Computed values

Rb₂Mg₂SbBi (P4mm, #99) was studied in PET-OMat-S (machine-learned potential), where its mean atomic volume equals 36 Å3/atom.

Within DFT (PBEsol), GaAl₄P₅ (Imm2, #44) (pressurized to 0.5 GPa) is found to have a longest center-to-vertex distance in the Ga coordination polyhedron of 2.358 Å and a volumetric change of -0.566 %.